With optB88-vdW//r2SCAN+rVV10, we obtain for tetrakis(dimethylamido)hafnium adsorbed on a full inhibitor layer of benzenethiol (bound by PhSH → C6H5S* + ½ H2; 1.9 per nm²), less one molecule per cell, on bare Ru(0001) (1.57 nm² cell) (remark: not checked against measurements; the inhibitors move aside, over an unknown barrier) a molecular E_ads, negative for exothermic adsorption of -2.22 eV.
With HSE06-D3(BJ)//r2SCAN+rVV10, we obtain for trimethylindium adsorbed on a full inhibitor layer of aniline (bound by aniline + OH* → C6H6N* + H2O; 4.2 per nm²) on a-HfO2 (6.7 OH/nm²) (slab cell with a surface area of 1.19 nm²) (remark: not checked against measurements; one patch of a glass that a learned potential made) a molecular E_ads, negative for exothermic adsorption of -0.68 eV.
With optB88-vdW//r2SCAN+rVV10, we obtain for tris(methylcyclopentadienyl)yttrium adsorbed on a full inhibitor layer of butanethiol (bound by BuSH → C4H9S* + ½ H2; 5.6 per nm²), less one molecule per cell, on bare TiN(100) (1.78 nm² cell) (remark: not checked against measurements; its electronic state is in doubt; the reference layer relaxed to a lower form) a molecular E_ads, negative for exothermic adsorption of -0.90 eV.
With rev-vdW-DF2//r2SCAN+rVV10, we obtain for tetrakis(dimethylamido)hafnium adsorbed on a full inhibitor layer of aniline (bound by aniline → C6H6N* + ½ H2; 3.5 per nm²) on O-precovered W(110) (θ = 0.5 ML, threefold hollows, 2×1 structure) (slab cell with a surface area of 1.70 nm²) (remark: not checked against measurements) a molecular E_ads, negative for exothermic adsorption of -0.53 eV.
Calculations on (1-ethyl-1,4-cyclohexadiene)(ethylbenzene)ruthenium adsorbed on a full inhibitor layer of acetylacetone (enol) (bound by Hacac → C5H7O2* + ½ H2; 2.7 per nm²), less one molecule per cell, on clean (111) surface of copper (slab cell with a surface area of 1.48 nm²) with r2SCAN+rVV10 (remark: not checked against measurements; the inhibitors move aside, over an unknown barrier) yield a molecular E_ads, negative for exothermic adsorption of -1.20 eV.
Calculations on HfCl4 adsorbed on a full inhibitor layer of (dimethylamino)dimethyl(octyl)silane (bound by SiMe2(nOct)(NMe2) + H* → SiC10H23* + C2H7N; 2.8 per nm²) on amorphous SiO2 with 4.1 OH per nm² (1.45 nm² cell) with ωB97M-V//r2SCAN+rVV10 (remark: not checked against measurements; one patch of a glass that a learned potential made; the slab has a lower form) yield a molecular E_ads, negative for exothermic adsorption of -0.74 eV.